Simulation summary

When Mn₄P₃ (#12) (under 6 GPa pressure) is calculated with PBEsol+DMFT, the calculated Eg is 0.00 eV.
We ran HSE06 on wolframite-type manganese(II) molybdate (-0.75% (001) biaxial strain) and found that its calculated Eg is 1.60 eV.
We ran r2SCAN on lead disulfide (#186) (same cell size and shape as SnS₂) and found that its calculated Eg is 0.35 eV.
We ran HSE06 on AlFeCu₂O₄ (#162) (remark: doubtful: the run may have ended in a false, metastable or unconverged electronic or spin state) and found that its calculated Eg is 1.55 eV.
We ran B1WC on C₁₀H₁₄FeN₄O₁₂ (#2) (under 4 GPa pressure) and found that its calculated Eg is 1.54 eV.
We ran r²SCAN+rVV10 on Ta₂CSeTe (#156) and found that its calculated Eg is 0.00 eV.
When Ti₂Zr₂CN₃ (#160) (ε_[0001] = +2.4%, uniaxial) is calculated with PBEsol, the calculated Eg is 0.00 eV.
We ran HSE06+D3 on SbAlCl₆ (#12) (+0.5% (010) biaxial strain) and found that its calculated Eg is 4.56 eV.
We ran HSE06 on Sc₄C₃ (#220) and found that its calculated Eg is 1.04 eV.
We ran HSE06 on Ni₂Mo₅ (#12) (under 6 GPa pressure) and found that its calculated Eg is 0.00 eV.
We ran PBEsol on Nb₂ZrCaO₈ (#119) and found that its calculated Eg is 3.19 eV.
We ran rev-vdW-DF2 on ordered MgHf₀.₅Zr₀.₅N₂ (#10) ((001)-plane biaxial strain: +2%, cell clamped out of plane) and found that its calculated Eg is 1.27 eV.
We ran HSE06+D3(BJ) on ordered InSbSe₁.₅Te₁.₅ (#10) (same cell size and shape as Bi₂Sb₂Se₃Te₃) and found that its calculated Eg is 0.00 eV.
We ran HSE06 on ordered PbSn₃Se₃.₅S₀.₅ (#8) (+2% (010) biaxial strain) and found that its calculated Eg is 0.80 eV.
When Cu₂MgSiS₂TeSe (#9) is calculated with r²SCAN-L, the calculated Eg is 0.00 eV.
When InZn₂Au₈ (#12) is calculated with vdW-DF3-opt2, the calculated Eg is 0.00 eV.